compound, symmetry, method, theoretical smallest direct gap [eV]
Na4FeO5, "C2/m, monoclinic", r2SCAN+U, 0.07